First-principles data

Task: estimate the LAK on r2SCAN geometries result for an In atom (bonded to 5 O; 3.07 Å from the defect) at interstitial H (charge -1; as H on metal; nearest metals In at 1.8 Å, In at 2.0 Å, Ga at 3.0 Å, Ga at 3.0 Å and In at 3.1 Å) in amorphous InGaZnO<sub>4</sub> (remark: such values missed their lab check, which had only other elements; a learned potential made the glass; usually not the lowest form at this charge; includes a lasting rearrangement of the glass; the sign means little, as η is near 1).
Answer: ¹¹⁵In C_Q -211 MHz

Task: estimate the HSE06 on r2SCAN geometries result for an In atom (bonded to 6 O; 2.92 Å from the defect) at an O vacancy holding one H (charge -1; as H on metal; the missing O was bonded to 3 In and 1 Zn; nearest metals Ga at 1.7 Å, In at 1.7 Å, In at 2.5 Å, In at 2.9 Å and Zn at 3.2 Å) in a-InGaZnO (In:Ga:Zn = 4:1:1) (remark: such values missed their lab check, which had only other elements; a learned potential made the glass; metals trap two of the electrons, and in HSE06 such forms are almost never as stable as charge +1).
Answer: ¹¹⁵In C_Q 88 MHz

Q: What does LAK on r2SCAN geometries give for an In atom (bonded to 5 O at 2.11 to 2.23 Å) in a-InGaZnO (In:Ga:Zn = 10:1:1) (quenched structure 1, no defects) (remark: such values missed their lab check, which had only other elements; a learned potential made the glass)?
A: The ¹¹⁵In C_Q is 177 MHz.

Task: estimate the HSE06 on r2SCAN geometries result for an In atom (bonded to 6 O; 3.86 Å from the defect) at interstitial H (charge -1; as a hydroxyl; nearest metals In at 2.6 Å, In at 2.7 Å, In at 2.8 Å, In at 2.9 Å and In at 2.9 Å) in amorphous In<sub>2</sub>O<sub>3</sub> (remark: such values missed their lab check, which had only other elements; a learned potential made the glass; it may ionize in a larger cell; metals trap two of the electrons, and in HSE06 such forms are almost never as stable as charge +1; includes a lasting rearrangement of the glass).
Answer: ¹¹⁵In C_Q 130 MHz